Computed values

bixbyite Y2O3, substitutional Bi on the Y site (BiY), Y site with 6 O ligands, mean bond length 2.28 Å, net spin moment 0 μB when the charge is 0 and 1 μB when it is -1 | r²SCAN (remark: one charge is never the lowest (negative U); the host also self-traps holes; such barriers missed their lab check, and real ones can be far lower) | ΔEb for hole capture, q = -1 (classical, from potential energy curves along the configuration coordinate) 1.82 eV | activation barrier for capture of a hole at charge -1, Marcus model 1.78 eV
reaction Ir(cod)(Cp)* + O* → Ir(cyclo[CCH2CH2CHCHCH2CH2CH])(Cp)* + OH* on Ir(111) precovered with 7.4 O per nm², 1.61 nm² cell, cod: 1,5-cyclooctadiene | r²SCAN+rVV10//rev-vdW-DF2 (remark: the same calculation in rev-vdW-DF2 missed its lab check on clean surfaces' barriers; the barrier may be too high, as the path starts above the reactants' lowest state; the clean surface's cell may differ in width) | coverage-induced shift of the transition-state energy from its clean-surface value, both relative to the gas phase 1.39 eV
C (space group No. 227), Be-Mg pair (BeC–MgC), charge +1, spin 1/2, about Cs symmetry, nucleus: C with 4 C at 1.53 to 1.54 Å, 2.38 Å from the atom with the most spin, mean of 2 alike | r²SCAN on HSE06 geometries (remark: in a test radical the isotropic part was over 25% off the all-electron value) | ¹³C Fermi contact term a 23.0 MHz | ¹³C anisotropic hyperfine parameter b (A∥ = a + 2b) 4.88 MHz
dimerized Si(100) (2×1) with a monolayer of Cl, one on each dimer atom, surface Cl atom (bonded to Si, and to C of the adsorbate; 0.1 Å above the adsorbate-free surface's top heavy atom) beside intact adsorbed CH2, 0.85 nm⁻² coverage | HSE06 ΔSCF on r²SCAN+rVV10 geometries (remark: at best metastable, as a reacted form is lower) | Cl 2p3/2 binding energy (referenced to the vacuum level of the adsorbate-free surface, calibrated to one measured line) 206.26 eV
amorphous indium-zinc oxide (2:1 In:Zn), O atom (bonded to 2 In and 2 Zn at 2.06 to 2.16 Å), defect-free quenched configuration #5 | r²SCAN (remark: such values missed their lab check; a learned potential made the glass) | C_Q(¹⁷O) -1.79 MHz | quadrupolar asymmetry 0.57
fluorinated α-Al2O3 (0001) surface with an F coverage of 10.2 nm⁻², ligand transfer F* + BCl3 → Cl* + BFCl2, which hands Cl to a top Al atom (originally bonded to 2 O and 2 F; already with 2 Cl in place of as many F), in-plane supercell area: 1.37 nm2 | HSE06-D3(BJ)//r²SCAN+rVV10 (remark: not checked against measurements; the ligand ends on another atom; the starting surface has a lower form) | energy of the separated products relative to the separated reactants -0.47 eV
ordered AlSb0.125As0.875 (space group No. 216), substitutional Ir on the Al site (IrAl), ordered alloy, 16e site, 3 As + 1 Sb neighbours at a mean 2.49 Å | HSE | dNN(Ir–As) at q = -1 2.41 Å | Ir displacement from the ideal lattice site, charge state -1 0.22 Å
NH2-, OH- and NH-terminated amorphous Si2N2O (1.7, 3.4 and 3.4 per nm², respectively), O atom (bonded to C, and to Si of the surface; accepting an H bond from O) of intact adsorbed MeCHO, 0.85 nm⁻² coverage | r²SCAN ΔSCF on r²SCAN+rVV10 geometries (remark: not checked against measurements; one small patch, and a learned potential made the glass; the surface is metastable, as it has a lower form; at best metastable, as a reacted form is lower) | core-level O 1s binding-energy shift (relative to O bonded to C in gaseous MeCHO) -1.45 eV | initial-state part of the O 1s shift (relative to O bonded to C in gaseous MeCHO) 0.21 eV | final-state (screening) part of the O 1s shift (relative to O bonded to C in gaseous MeCHO) -1.66 eV
O adsorbed at 26.5 per nm² on H-terminated Ge(110) (one H on each top Ge), reaction O(g) → O(surface), in-plane supercell area: 1.36 nm2 | HSE06//r²SCAN+rVV10 (remark: r2SCAN+rVV10 missed its lab check on metals; a rebuilt layer, which a real surface needn't reach) | integral reaction energy at this coverage, averaged from zero coverage -5.18 eV
Mo(110) with half a monolayer of O adsorbed at three-fold hollows in a (2×1) pattern, surface Mo atom (bonded to 2 O and 10 Mo, and to N of the adsorbate; 1.0 Å below the adsorbate-free surface's top heavy atom) beside intact adsorbed Hf(NEtMe)4, 0.55 nm⁻² coverage | RPBE ΔSCF on r²SCAN+rVV10 geometries (remark: its lab check passed, but had no case like this; at best metastable, as a reacted form is lower) | Mo 3d5/2 core-level binding energy relative to EF (calibrated against one experimental peak) 228.28 eV | molybdenum 3d5/2 core-electron binding energy shift (ΔCEBE) from the same level in the substrate 0.39 eV
monoclinic HfO2 (space group P21/c), S on O's site next to Ti on Hf's site, charge -1, spin 1/2, on the O site with 3 Hf at a mean 2.08 Å, about C1 symmetry, nucleus: O with 1 Ti at 1.91 Å and 2 Hf at 2.03 to 2.12 Å, 1.91 Å from the atom with the most spin | HSE | integrated p spin density inside the atomic PAW sphere -0.010 electrons
monoclinic (P21/c) HfO2 with Ca on 6.25% of the cation sites and Nb on 12.5% of the cation sites, stress-free, one quasi-random Hf26Nb4Ca2O64 cell | r²SCAN+rVV10 (remark: not checked against measurements) | smallest pseudocubic lattice constant 5.091 Å | pseudocubic lattice parameter bpc, with apc ≤ bpc ≤ cpc 5.188 Å | max(apc, bpc, cpc) 5.251 Å
lone Ni adatom at a square-microfaceted A step on Al(111) | RPBE (remark: the adatom is metastable, as it's lower once it enters or rearranges the surface) | ΔE(terrace → step foot) -1.015 eV
m-ZrO2, Al-F pair (Al_Zr–F_i), -1 charge state, S = 1/2, symmetry close to C1 | r²SCAN on HSE06 geometries (remark: this charge is never the stable one) | total net spin on aluminum atoms 0.00 electrons | total net spin on fluorine atoms 0.00 electrons | total net spin on oxygen atoms 1.03 electrons | total net spin on zirconium atoms -0.04 electrons
a-In–Ga–Zn–O with cation ratio In:Ga:Zn = 3:1:1, O atom (bonded to 4 In; 3.53 Å from the defect) at interstitial H (charge +1; as a hydroxyl; nearest metals In at 2.5 Å, Ga at 2.6 Å, In at 2.7 Å, In at 2.7 Å and In at 2.7 Å) | LAK on r²SCAN geometries (remark: such values missed their lab check; a learned potential made the glass) | C_Q(¹⁷O) -2.75 MHz
amorphous In-Ga-Zn oxide (In:Ga:Zn = 2:1:3), O atom (bonded to 1 In, 1 Ga and 1 Zn at 1.81 to 2.07 Å), defect-free, quenched sample 7 | HSE06 on r²SCAN geometries (remark: such values missed their lab check; a learned potential made the glass) | C_Q(¹⁷O) -4.14 MHz
gaseous BCl(AsH3), name: (arsine)chloroboron | G0W0@ωB97X-D3(BJ)//ωB97X-D3(BJ) | vertical ionization energy from occupied level 1 (counted from the HOMO, degenerate levels as one) 9.4 eV | vertical ionization energy from occupied level 2 (counted from the HOMO, degenerate levels as one) 10.6 eV | vertical ionization energy from occupied level 3 (counted from the HOMO, degenerate levels as one) 13.0 eV | vertical ionization energy from occupied level 4 (counted from the HOMO, degenerate levels as one) 13.7 eV | vertical ionization energy from occupied level 5 (counted from the HOMO, degenerate levels as one) 17.2 eV
initially bare Si0.5Ge0.5(100)-p(2×2) with buckled dimers after adsorption of 4.9 HF per nm², removal of one surface atom as GeF4(g), in-plane supercell area: 1.23 nm2 | HSE06//r²SCAN+rVV10 (remark: not checked against measurements; a rebuilt layer, which a real surface needn't reach; an upper bound; one random arrangement of the alloy) | ΔE_removal at the most favorable site found, with any ligands drawn from the surface 6.64 eV
2H-AlN, substitutional Be on the Al site (BeAl), charge 0, spin 1/2, about C3v symmetry, nucleus: N with 3 Al at 1.88 to 1.89 Å, with the most spin | DD-PBE0 on HSE06 geometries | a_iso(¹⁴N) 22.1 MHz | ¹⁴N anisotropic hyperfine constant b (A∥ = a + 2b) 35.4 MHz | ¹⁴N nuclear quadrupole coupling constant 5.68 MHz | site spin magnetisation (Voronoi-cell integration) 0.763 electrons
Ti replacing Si at the NiSi2(111)/α-quartz SiO2(0001) coincidence interface (Si-terminated NiSi2, O-terminated SiO2), solute coverage 1 atom per 0.88 nm², 7:4 coincidence cell, 19.1° rotation, SiO2 strained 2.4% and 2.4% | r²SCAN (remark: not checked against measurements; an idealized interface, with no sites tried inside the SiO2; the partner has distorted; the conductor would break within itself first; the bare oxygen-rich face may have a lower form) | E_seg^FS, substitutional solute from bulk NiSi2 to the NiSi2 fracture surface (negative = bound) -0.77 eV
amorphous In-Zn oxide (In:Zn = 1:2), O atom (bonded to 4 In; 3.35 Å from the defect) at an O vacancy holding two H (charge +2; as one H on metal and a hydroxyl; the missing O was bonded to 1 In and 3 Zn; nearest metals Zn at 1.7 Å, In at 1.9 Å, Zn at 2.2 Å, Zn at 2.7 Å and In at 3.3 Å) | r²SCAN (remark: such values missed their lab check; a learned potential made the glass) | C_Q(¹⁷O) -2.90 MHz | quadrupolar asymmetry 0.45
amorphous indium-gallium oxide (1:2 In:Ga), O atom (neighbours Ga at 1.84 Å (which has 5 O), Ga at 1.90 Å (5 O), In at 2.12 Å (6 O)), defect-free quenched configuration #4 | r²SCAN (remark: not checked against measurements; a learned potential made the glass) | initial-state O 1s binding energy relative to the average for oxygen in the defect-free film -0.38 eV
reaction Ni(EtCp)2(g) + 7 N2H4(g) → Ni(s) + 14 HCN(g) + 16 H2(g) | ωB97M(2) with measured sublimation enthalpies (remark: the same calculation in ωB97M-V missed its lab check) | enthalpy change of the reaction at 298 K 11.37 eV
reaction Ru(Me-amd)2(CO)2* → Ru(CH3NC(CH3)NCH2)(Me-amd)(CO)2* + H* on Ru(0001) precovered with 3.8 NH per nm², 1.59 nm² cell, Me-amd: N,N'-dimethylacetamidinate | optB88-vdW//rev-vdW-DF2 (remark: the same calculation in rev-vdW-DF2 missed its lab check on clean surfaces' barriers; the clean surface was searched harder than the layer) | coverage-induced shift of the transition-state energy from its clean-surface value, both relative to the gas phase 1.07 eV
α-quartz SiO2 (space group No. 154), Ga-Mg pair (GaSi–MgSi), charge 0, spin 1/2, about C1 symmetry, nucleus: Si with 4 O at 1.58 to 1.72 Å, 2.42 Å from the atom with the most spin | HSE (remark: the isotropic part lacks core polarization) | isotropic hyperfine constant a(²⁹Si) 12.2 MHz | anisotropic part b of the silicon-29 hyperfine interaction (where A∥ = a + 2b) -0.65 MHz
gaseous Hf(OSi(OCH3)(OSiH3)2)(MeCp)2(CH3) | ωB97X-D3(BJ) | dipole moment 1.79 D
CuAu-I ordered In0.5Ga0.5As, Be-S pair (BeGa–SAs), mostly random alloy modeled as a (001) monolayer superlattice of In and Ga, 0 charge state, Cs point symmetry | r²SCAN | bond length r(Be–S) at the defect centre (64-site cell, one-point Brillouin-zone sampling) 2.323 Å | net μ_spin 0 Bohr magnetons
wurtzite GaN (space group No. 186), Mn-F pair (Mn_Ga–F_i), charge -1, spin 2, about Cs symmetry, nucleus: Mn with 1 F at 1.82 Å and 4 N at 1.95 to 2.08 Å, part of the defect and with the most spin | DD-PBE0 on HSE06 geometries (remark: not checked against measurements) | ⁵⁵Mn NQCC (eQV_zz/h) 22.3 MHz
a-In–Ga–Zn–O with cation ratio In:Ga:Zn = 1:2:1, Zn atom (bonded to 4 O; to 5 O without the defect; 3.66 Å from the defect) at an O vacancy holding one H (charge -1; as H on metal; the missing O was bonded to 1 In and 2 Ga; nearest metals Ga at 1.9 Å, Ga at 1.9 Å, Zn at 3.0 Å, Ga at 3.1 Å and Ga at 3.2 Å) | r²SCAN (remark: such values missed their lab check; a learned potential made the glass; it may ionize in a larger cell; metals trap two of the electrons, and in HSE06 such forms are almost never as stable as charge +1; includes a lasting rearrangement of the glass) | ⁶⁷Zn C_Q -19.3 MHz | quadrupolar asymmetry 0.51
free-standing (101) slab of polar orthorhombic (Pca21) Hf0.5Zr0.5O2 with 8 cation layers, P ∥ c, Hf/Zr layer-ordered, ε = +1.5% biaxial, 1 OH⁻ on the +P face and 1 H⁺ on the −P face per 38 Å² | LDA on r²SCAN+rVV10 geometries (remark: not checked against measurements) | γ_surf (mean of both faces, relative to the equally strained crystal and free H2O at 0 K) 1.33 J/m² | energy referenced to the strain-free bulk monoclinic (P21/c) phase and gaseous H2O at 0 K 471.8 meV per cation | relative energy of the identically strained bulk counterpart (unstrained monoclinic P21/c bulk taken as zero) 79.1 meV per cation
a-In–Ga–Zn–O with cation ratio In:Ga:Zn = 1:1:2, Ga atom (bonded to 4 O; 3.98 Å from the defect) at interstitial H (charge +1; as a hydroxyl; nearest metals In at 2.7 Å, In at 2.8 Å, Zn at 2.9 Å, Zn at 2.9 Å and Ga at 3.1 Å) | HSE06 on r²SCAN geometries (remark: such values missed their lab check; a learned potential made the glass) | nuclear quadrupole coupling constant C_Q of ⁷¹Ga -13.0 MHz
Ta(CO)2(ads) → Ta(CO)(ads) + CO(ads) on ε-TaN(10-11) (N termination) | harmonic transition-state theory on RPBE//rev-vdW-DF2 (remark: a lower minimum than the products' lies just after the saddle) | lg(k_rev/s⁻¹) at 300 °C, site-normalised, unit coverages 13.1